Task: estimate the EAM (force field) result for C14 TaCo2(10-10) (12.2 Å thick).
Answer: surface energy 2.35 J/m²

Task: estimate the DFT-LDA result for PbSnO2(11-20) (space group R3m) (3.8 Å thick).
Answer: surface energy 0.02 J/m²

Q: What does DFT (PBE) give for B1 ScN(001) (13.5 Å thick)?
A: The surface energy is 1.18 J/m².

In the lab, MgO (Fm-3m) shows a mean surface energy of 1 J/m² (298 K).
Task: estimate the DFT (PBEsol) result for the (110) surface of MgO (space group Fm-3m) (17.9 Å film).
Answer: surface energy 2.36 J/m²

Task: estimate the DFT (PBEsol) result for WMo2Si6(001) (space group Immm) (9.6 Å thick).
Answer: surface energy 2.93 J/m²

When Mo (bcc, Im-3m) is measured, the mean surface energy is 2.2 J/m².
Task: estimate the MEAM (force field) result for body-centered cubic Mo(001) (7.8 Å thick).
Answer: surface energy 2.94 J/m²

Task: estimate the MACE-MPA-0 (machine-learned potential) result for the (100) surface of YTiGe (space group P4/nmm) (6.0 Å film).
Answer: surface energy 1.45 J/m²

Q: What does r2SCAN meta-GGA give for In2AlP2Sb(010) (space group Imm2) (8.6 Å thick)?
A: The surface energy is 0.67 J/m².